We ran r2SCAN+rVV10 on a surface O atom (bonded to 2 Al, and to Si of the adsorbate; accepting an H bond from O; 0.2 Å above the adsorbate-free surface's top heavy atom) beside the adsorbed product of the step O-H* + SiPh(OMe)3 → O-SiPh(OMe)2* + MeOH on hydroxylated α-Al2O3(0001) (15.3 bridging OH/nm²) (surface coverage 0.73 nm⁻²) (remark: the product may have lower forms) and found that its d_min(O–Al) is 1.86 Å, its max. O-Al bond distance is 2.08 Å, its O–Si bond length to the adsorbate is 1.61 Å and its H-bond distance as acceptor, measured to the H on the donor O is 2.28 Å.

We ran r2SCAN+rVV10 on wurtzite AlN alloyed with Zn and Hf at 8.33% and 8.33% of the cation sites, respectively ((0001) film, in-plane biaxial strain -3%, a single quasi-random Al40Zn4Hf4N48 configuration) and found that its volume/cation is 20.81 Å3, its axial ratio is 1.666, its internal parameter u averaged over the cell is 0.3752 and its average in-plane stress (positive = tensile, negative = compressive) is -14.1 GPa.

We ran r2SCAN+rVV10 on the etch step (*O)2Si(OH)2 + HCl(g) → (*O)SiCl(OH)2 + *OH (HCl breaking the Si-O back bond) on a-SiO2 with 4.1 OH/nm² (starting geometry around one Si atom: Si-O bonds of 1.60, 1.63, 1.64 and 1.64 Å, in a cell of 1.45 nm²) (remark: not checked against measurements; one patch of a glass that a learned potential made; one site of one small amorphous model; the surface is metastable, as it has a lower form) and found that its adsorption energy before reaction (negative if bound) is -0.34 eV, its ΔE_rxn (separated reactants → product) is 0.03 eV and its product energy relative to the isolated reactants, at the most favourable site found is -0.19 eV.

We ran rev-vdW-DF2 on one Ag atom on free-standing monolayer 1H-TaS2 with one Ta vacancy (at its deepest site) and found that its absolute out-of-plane displacement from the sheet mid-plane is 0.21 Å, its net Bader charge of Ag is 0.37 e, its Hirshfeld-partitioned spin magnetization on Ag is 0.00 μ_B, its net spin moment is 0 μ_B, its nearest-neighbor Ag–S distance is 2.45 Å and its nearest-neighbor Ag–Ta distance is 3.09 Å.